First-principles data

CaLaTeI3 (No. 11), (001) surface
functional: r²SCAN+rVV10
surface energy per unit area: 0.11 J/m2

ordered Mg2.5Hg0.5Pd2Pt (No. 99), (106) surface
functional: r2SCAN meta-GGA
surface energy per unit area: 1.20 J/m2